First-principles data

At the r2SCAN level, a P-for-C substitution next to a missing C atom in 4H-SiC (#186) shows a binding energy (positive if they attract) (P_C(+1) + v_C(+2) → P_C–v_C(+3)) of -0.50 eV, a binding energy (positive if they attract) (P_C(+1) + v_C(+1) → P_C–v_C(+2)) of 0.26 eV, a binding energy (positive if they attract) (P_C(+1) + v_C(0) → P_C–v_C(+1)) of 1.03 eV and a binding energy (positive if they attract) (P_C(+1) + v_C(-2) → P_C–v_C(-1)) of 2.00 eV. According to r2SCAN, B on Si's site next to Zn on Si's site in diamond cubic Si (Fd-3m) has a binding energy (positive if they attract) (B_Si(-1) + Zn_Si(+1) → B_Si–Zn_Si(0)) of 0.25 eV, a binding energy (positive if they attract) (B_Si(-1) + Zn_Si(0) → B_Si–Zn_Si(-1)) of 0.07 eV and a binding energy (positive if they attract) (B_Si(-1) + Zn_Si(-1) → B_Si–Zn_Si(-2)) of -0.31 eV. According to HSE06, Ga2Ag2TeS3(001) (#5) (top layer S, then Ga, from the bulk band edges) has an electron affinity of 4.51 eV. At the r2SCAN level, Fe2La3O10 (#12) shows a magnetisation of 0.43 T and a spin polarisation at Fermi level of -100 %. According to r2SCAN with HSE06 band edges, a W-for-Ta substitution in Ta3Bi7O18 (#1) (Wyckoff site 1a, x = 0.83, y = 0.65, z = 0.79) has a unpaired electrons (charge +1) of 0.00, a unpaired electrons (charge 0) of 1 and a unpaired electrons (charge -1) of 0.00. At the HSE06 level, the (100) surface of VSiO(PO4)2 (P4/ncc) (ending in half a plane of O over P, half a plane of O, O, O, VSiO, O, O, 2 O, P, P, 2 O and O, from the bulk band edges) shows an electron affinity of 5.77 eV. At the r2SCAN level, the (010) surface of syngenite (K2Ca(SO4)2·H2O) (top layer K, then 2 O, from the bulk band edges) shows an ionization potential of 5.83 eV. At the HSE06 level, a Sn-for-As substitution in Ba3As14 (#14) (4e site (0.34, 0.72, 0.72)) (remark: further charges may be stable) shows a transition level above valence band (0/-1) of 0.37 eV and a transition level below conduction band (0/-1) of 1.39 eV. According to r2SCAN, a small electron polaron in SnMg2GeN4 (#31) (remark: no self-trapped carrier was found) has a trapping energy of 0.00 eV. According to r2SCAN+rVV10, Sc2Te3 (#70) has an energy above hull of 0.0 meV/atom, a cohesive energy of 4.63 eV/atom, a density of 5.29 g/cm³ and a formation energy with spin-orbit coupling of -1.433 eV/atom. Experimentally, Sc2Te3 (hexagonal) has a density of 5.29 g/cm³ (298 K). Experimentally, Sc2Te3 (phase not stated) has a cohesive energy of 4.38 eV per atom (heats of formation). According to r2SCAN, a self-trapped hole (STH) in half-Heusler RuTaSb (remark: no self-trapped carrier was found) has a trapping energy of 0.00 eV. At the r2SCAN+rVV10 level, GeAs (#166) shows a layer thickness between outermost nuclei of 4.67 Å, a layer strain when freed of -0.3 %, a layer spacing in the crystal of 7.80 Å and a shortest contact between layers of 3.82 Å. At the r2SCAN level, orthorhombic HfSrO3(100) (#62) (top layer 2 O, then SrO) shows a surface energy of 1.46 J/m2. According to r2SCAN, the (121) surface of Y2ZnS4 (Pnma) (ending in half a plane of S over S, half a plane of S and S, from the bulk band edges) has an ionization potential of 6.64 eV. At the r2SCAN level, Ca4GeN4(010) (#2) (top layer Ca, then Ca and N) (remark: The ionisation energy lies outside the usual range, so it may be wrong) shows an outer atoms move out from slab middle (Ca) of -0.56 Å. According to r2SCAN, an isolated Sb impurity in D03 Fe3Si (remark: it replaces Si; with a chemical potential of -0.62 eV for the replaced atom) has a heat of solution from its element of 1.27 eV. According to r2SCAN, a neutral missing C atom in V2Ti2C3 (#12) (2a site (0, 0, 0), C-rich conditions) has a unrelaxed formation energy of 2.33 eV and a change of net moment of 0.0 μB. According to HSE06, Sc vacancy in Rb2TbScTe4 (P2/m) (remark: 4f levels left out) has a transition level above valence band (-1/-3) of 0.76 eV and a transition level below conduction band (-1/-3) of 0.95 eV. At the HSE06 level, Te on Sb's site next to a vacancy of Sb in zinc-blende GaSb (F-43m) (remark: the host may rearrange around Te_Sb–v_Sb(+2); Te_Sb–v_Sb can rearrange into a lower defect; v_Sb can rearrange into a lower defect) shows a binding energy (positive if they attract) (Fermi level at the valence band's top) of 0.04 eV. At the r2SCAN level, Ti3B4(011) (#71) (top layer half a layer of Ti, then Ti and B) shows a surface energy of 3.83 J/m2. At the r2SCAN with HSE06 band edges level, a Be-for-B substitution in Sr3SbBO3 (#194) (growth conditions giving the lowest defect formation energy) (remark: further charges may be stable) shows a formation energy with Fermi level at valence band top (charge 0) of 0.74 eV and a formation energy with Fermi level at valence band top (charge -1) of 1.38 eV. At the r2SCAN level, a small electron polaron in double perovskite WCaSr2O6 (#14) shows a trapping energy of 0.39 eV, a level below conduction band of 1.32 eV, a distortion energy of 0.93 eV and a hopping barrier of 0.20 eV. At the HSE06 level, interstitial H in InSbSe (Pm) shows a transition level above valence band (+1/-1) of 0.90 eV and a transition level below conduction band (+1/-1) of 0.46 eV. At the HSE06 level, Ga on Sn's site next to a vacancy of O in α-SnO (P4/nmm) shows a net spin moment (charge +1) of 0 μB and a net spin moment (charge -1) of 0 μB.